First-principles data

According to r²SCAN, CuZnSb [F4̄3m, cubic] has an enthalpy of formation of -0.03 eV atom⁻¹.
According to r2SCAN+rVV10, averaged at 300 K, Zn₂P₂Se₆ [P3̄1m, trigonal] has a direction-averaged hole mass of 0.56 m0.
According to r2SCAN+rVV10, Y₂HS₂ [P4/nmm, tetragonal] has a lowest plasma energy E_p over electric-field directions of 0.53 eV, a fraction of incident solar radiation absorbed by a flat surface of 63 %, a −ε_1/ε_2 at 633 nm of 0.00 and an optical reflectance for 633 nm light of 23 %.
According to PBEsol, harmonic, NaCaBi [Pnma, orthorhombic] (element: Na) has a softest optical mode frequency at q = 0 in GGA-PBEsol (negative if unstable) of 52 cm^-1, a highest Γ-point phonon frequency without LO-TO splitting (PBEsol) of 186 cm^-1, a lowest phonon frequency at cell-doubling q-points (PBEsol, negative if imaginary) of 39 cm^-1, a most negative imaginary-mode wavenumber calculated with the PBEsol functional (0 if none) of 0 cm^-1, an ω_max (PBEsol phonons) of 213 cm^-1 and an average phonon frequency (PBEsol) of 113 cm^-1.